Simulation summary

Compound  Space group  System  Method  Remark  Result  lab value
Cd<sub>3</sub>Mg<sub>3</sub>Se<sub>2</sub>Te<sub>4</sub>  P3m1, No. 156  biaxial ε<sub>∥</sub> = +1%, (0001) plane  r2SCAN  -  frequency of the lowest Γ-point optical mode (negative values denote imaginary frequencies) 21.20 cm-1; average ε<sub>∞</sub> 5.855; orientationally averaged refractive index in the long-wavelength limit 2.420  -
Co<sub>3</sub>Ni<sub>2</sub>Pd  P-6m2, No. 187  -  LDA (VWN)  -  density of states N(E) averaged over approximately E<sub>F</sub> ± 0.2 eV 1.102 states/eV per atom; near-E<sub>F</sub> spin polarization -69.62 %; largest single-site spin moment (m<sub>max</sub>) 1.784 μ_B  -
BaSrTe2  R3m  -  sX-LDA  -  computed smallest valence-to-conduction band gap at the same k-point 2.514 eV  -
Zn3WN4  I-42m  -  PBEsol  -  modulus of rigidity (Hill average) 63.09 GPa; Young's modulus (Voigt–Reuss–Hill average) 167.7 GPa; C<sub>11</sub> 222.4 GPa; C<sub>12</sub> 133.2 GPa; C<sub>13</sub> 135.9 GPa  -
GeMg<sub>4</sub>Se<sub>5</sub>  I4/m, No. 87  -  HSEsol  doubtful: the cell's symmetry or starting geometry may have kept it from a lower structure; without LO-TO splitting  highest optical phonon frequency at Γ 241 cm-1  -
F<sub>3</sub>Na<sub>3</sub>O<sub>3</sub>Te  R3, No. 146  3 GPa  MACE-MPA-0+D3(BJ) (machine-learned potential)  -  frequency of the lowest Γ-point optical mode (negative values denote imaginary frequencies) 131.8 cm-1  -
ZnCN<sub>2</sub> (zinc cyanamide)  R-3m, No. 166  -  PBEsol  -  incompressibility 124 GPa  -
Be<sub>2</sub>Se<sub>3</sub>Zn  Cc, No. 9  biaxial ε<sub>∥</sub> = +2.4%, (001) plane  r2SCAN  -  frequency of the lowest Γ-point optical mode (negative values denote imaginary frequencies) 78.20 cm-1; average ε<sub>∞</sub> 5.846; orientationally averaged refractive index in the long-wavelength limit 2.418  -
Al<sub>4</sub>Ge<sub>4</sub>Sc<sub>3</sub>Y  Cm, No. 8  -  PBEsol  -  density of states N(E) averaged over approximately E<sub>F</sub> ± 0.4 eV 0.338 states/eV per atom; modulus of rigidity (Hill average) 57.72 GPa; Young's modulus (Voigt–Reuss–Hill average) 143.4 GPa; Γ-point frequency of the computational cell's topmost phonon branch 352.0 cm-1; ScAlGe–YAlGe mixing energy (Cmcm endmembers as reference) 10.68 meV per atom; Poisson's ratio (Voigt–Reuss–Hill average) 0.242  -
HgSn4SeTe4  I4mm  -  HSE06  -  density of states N(E) averaged over approximately E<sub>F</sub> ± 0.2 eV 0.220 states/eV per atom  -
Ga4AlBN6  R3  -2% uniaxial strain along [0001]  r2SCAN  -  lattice parameter along the a axis 5.336 Å; unit-cell parameter c 14.66 Å; theoretical density 5.521 g/cm^3; average nearest-neighbor distance ⟨d<sub>NN</sub>⟩ 1.773 Å; minimum first-shell coordination distance d<sub>min</sub> of B 1.627 Å; distance from B to its farthest first-shell neighbor 1.646 Å  -
Al<sub>6</sub>As<sub>4</sub>GaP<sub>3</sub>  R3m, No. 160  -  PBE0  -  computed band gap 2.6 eV  -
CoCu<sub>5</sub>  P4/mmm, No. 123  +0.75% axial strain in the [001] direction  PBEsol  -  computed band gap 0.0 eV  -
RhRuTa<sub>2</sub>  P4/mmm, No. 123  -  PET-OMat-S (machine-learned potential)  -  formation energy from the elements -0.4 eV/atom  -
BeZn4S5  R3m  -  PBEsol  -  harmonic average of the effective mass of holes over crystal directions 0.417 m_e; modulus of rigidity (Hill average) 37.48 GPa; Young's modulus (Voigt–Reuss–Hill average) 97.52 GPa; C<sub>11</sub> 136.8 GPa; C<sub>12</sub> 55.68 GPa  -
HfSiO<sub>4</sub> (hafnium silicate)  P6<sub>3</sub>mc, No. 186  -  GW (G₀W₀@HSE06)  -  computed band gap 7.5 eV  HfSiO4 (amorphous): band gap 6.0 eV